cubic rhenium molybdenum oxide (ReMo3O12) (Im-3m, no. 229)
functional: PBEsol+U
lowest Γ-point phonon frequency excluding acoustic modes (imaginary reported as negative): -143.3 cm^-1

monoclinic C28H16N2 (C2/c, no. 15), at 1.5 GPa
functional: PET-MAD-S 1.6+D3(BJ) (machine-learned potential)
remark: doubtful: it relaxed to a cell whose proportions differ from the given one's by over 8%
lowest Γ-point phonon frequency excluding acoustic modes (imaginary reported as negative): 28.76 cm^-1

tetragonal Fe5B2Pb (I4/mcm, no. 140)
functional: SevenNet-l3i5 (machine-learned potential)
lowest Γ-point phonon frequency excluding acoustic modes (imaginary reported as negative): 28.94 cm^-1

rhombohedral magnesium beryllium zinc telluride (Mg2Be2ZnTe5) (R3m, no. 160)
functional: PET-MAD-S 1.6 (machine-learned potential)
lowest Γ-point phonon frequency excluding acoustic modes (imaginary reported as negative): -59.06 cm^-1

ThTlAuSe3 (Cmcm)
functional: MACE-MPA-0 (machine-learned potential)
lowest Γ-point phonon frequency excluding acoustic modes (imaginary reported as negative): 18.65 cm^-1

tetragonal zirconium tungsten germanide (ZrWGe) (P4/nmm, no. 129)
functional: MACE-MPA-0 (machine-learned potential)
lowest Γ-point phonon frequency excluding acoustic modes (imaginary reported as negative): 99.59 cm^-1

trigonal intermetallic NiAg2CuIn2 (P3m1, no. 156)
functional: MACE-MPA-0 (machine-learned potential)
lowest Γ-point phonon frequency excluding acoustic modes (imaginary reported as negative): 61.66 cm^-1

hexagonal Mg6Se5S (P-62m, no. 189)
functional: MACE-MPA-0 (machine-learned potential)
lowest Γ-point phonon frequency excluding acoustic modes (imaginary reported as negative): 111.1 cm^-1